Calculated properties

At the rev-vdW-DF2 level, Mo((CH3)3CN) on the Mo(110) surface (remark: this method missed its lab check; a bond is so stretched that an adsorbate may be little more than its pieces; a ligand is bound by another atom than usual) shows a formation energy relative to Mo(s), CH4(g), NH3(g) and H2(g) of 1.90 eV.
According to optB88-vdW//rev-vdW-DF2, CCHC adsorbed on Rh(111) precovered with 4.0 I per nm² (1.01 nm² cell) (remark: the same calculation in rev-vdW-DF2 missed its lab check on clean surfaces) has a formation energy with CH4(g) and H2(g) as reference states of 4.55 eV and a shift in adsorption energy vs. the clean surface (positive if weaker) of 0.55 eV.
At the optB88-vdW//rev-vdW-DF2 level, CH3NHC adsorbed on Si-terminated CoSi2(111) (remark: the same calculation in rev-vdW-DF2 missed its lab check) shows a ΔEf (vs. CH4(g), NH3(g), H2(g)) of 2.29 eV.
At the optB88-vdW//rev-vdW-DF2 level, NbBr adsorbed on the Si-terminated NbSi2(10-12) surface (remark: the same calculation in rev-vdW-DF2 missed its lab check) shows a formation energy referenced to solid Nb and gas-phase HBr and H2 of -2.04 eV.
According to RPBE//rev-vdW-DF2, CH3N(C)CH3(ads) on W(110) (remark: the same calculation in rev-vdW-DF2 missed its lab check) has a ΔEf (vs. CH4(g), NH3(g), H2(g)) of 3.13 eV.
At the HISS level, O-site N in amorphous In-Ga mixed oxide ([In]:[Ga] = 1:1) (relative to half a molecule each of N2 and O2, electron chemical potential at the CBM, O site with original nearest neighbours Ga at 1.98, 2.04 Å and In at 2.16, 2.54 Å) (remark: a learned potential made the glass; not checked against measurements, and a related check on crystals missed; a single hole may be bound too weakly; one site in one model) shows a charged-state formation energy (q = 0) of 4.81 eV.
According to rev-vdW-DF2, CH3CO adsorbed on Zn-precovered Ir(111) with 15.5 Zn atoms per nm² (slab cell with a surface area of 1.03 nm²) (remark: this method missed its lab check on clean surfaces) has a ΔEf (vs. CH4(g), H2O(g), H2(g)) of 2.80 eV and a shift in adsorption energy vs. the clean surface (positive if weaker) of 1.51 eV.
According to r2SCAN+rVV10//rev-vdW-DF2, adsorbed BC on the Ru/Si-terminated (110) surface of CsCl-type RuSi (remark: the same calculation in rev-vdW-DF2 missed its lab check; the surface itself rearranges) has a ΔEf (vs. BH3(g), CH4(g), H2(g)) of 1.54 eV.